First-principles data

HSEsol gives trigonal Au₃RbSe₂ in P3̄m1, no. 164 a computed direct band gap of 2.56 eV, a density of 7.90 g/cm^3 and an energy relative to competing phases of -30 meV per atom.

GGA-PBE gives antifluorite Na₂O a computed direct band gap of 1.90 eV.

r²SCAN+U gives monoclinic FeF₂ in C2/m, no. 12 a computed direct band gap of 2.79 eV.

GGA-PBE predicts that Lu2S3 in R-3c has a computed direct band gap of 2.79 eV.

r²SCAN+U+rVV10 gives orthorhombic MnO₃H₃ in P2₁2₁2₁, no. 19 a computed direct band gap of 0.47 eV.

r²SCANh predicts that cubic NiMg₃S₄ in Pm3̄m, no. 221 has a computed direct band gap of 2.69 eV and a density of 3.22 g/cm^3.

GGA-PBE gives rhombohedral K₂SiH₇ in R3̄m, no. 166 a computed direct band gap of 2.90 eV.

GGA-PBEsol predicts that cubic PtLi₂H₆ in Fm3̄m, no. 225 has a computed direct band gap of 4.30 eV.

r²SCAN predicts that CuZnP in F-43m has a computed direct band gap of 0.63 eV.

r²SCAN0 gives BeSiO3 in Aem2 a computed direct band gap of 9.00 eV, a density of 2.74 g/cm^3 and an energy relative to competing phases of 27 meV per atom.

HSE gives tetragonal Tl₂SeCl₄ in P4/mmm, no. 123 a computed direct band gap of 2.72 eV.

HSE gives orthorhombic CuRbTe₄ in P2₁2₁2₁, no. 19 a computed direct band gap of 0.90 eV.

HSE gives tetragonal Zn₄CsP₃ in P4/mmm, no. 123 a computed direct band gap of 0.89 eV.

HSE gives zircon-type CrCaO₄ a computed direct band gap of 3.70 eV.

GGA-PBE gives Li4NH in I41/a a computed direct band gap of 2.37 eV.

r²SCAN+U+rVV10 gives trigonal Mo₃FeLiCl₁₂ in P312, no. 149 a computed direct band gap of 3.00 eV.